Within HSE06, orthorhombic perovskite NGO (remark: 4f levels left out) is found to have a calculated band gap of 5.6 eV. When it is measured, the band gap is 3.8 eV (single crystal).
Li2AgIn8 in P4/mmm was studied in r²SCAN, where its absorption of a small sphere in water (400 to 700 nm) equals 7.5 μm²/μm³ and its absorption of a small sphere in water (700 to 1350 nm) equals 1.7 μm²/μm³.
Within HSE06, EuAu3(CN)6·3H2O in P63/mcm is found to have a calculated band gap of 0.2 eV.
Ruthenium-99 Mössbauer spectra of ScZr4Ru in C2/m, monoclinic was studied in r²SCAN, where its isomer shift against Ru metal (Ru) equals 0.04 mm/s, its quadrupole coupling (Ru) equals 0.60 mm/s, its field gradient Vzz (Ru) equals 7.76 ×10²¹ V/m² and its field gradient's asymmetry (Ru) equals 0.19.